Simulation summary

| Crystal | Case | Functional | Maximum harmonic frequency ω_max [cm^-1] |
|---|---|---|---|
| aqueous [Au(C3H4N2)(H2O)3]³⁺ | square planar, singlet, ligand bound by 1 ring N, protonated at ring N; ligand, in any protonation state: pyrazole | B3LYP-D4/C-PCM with no outer waters | 3695 |
| aqueous [LaF5]²⁻ ion | trigonal-bipyramidal geometry, singlet state | B3LYP-D4/C-PCM with no outer waters | 362 |
| aqueous [Co(NCS)(H2O)5]⁺ | octahedral, quartet, ligand bound by 1 N; ligand, in any protonation state: thiocyanate | B3LYP-D4/C-PCM with no outer waters | 3830 |
| [Ag(NH2OH)(OH)] in water | linear, singlet, ligand bound by 1 amine N, protonated at O on N; ligand, in any protonation state: hydroxylamine | B3LYP-D4/C-PCM with no outer waters | 3798 |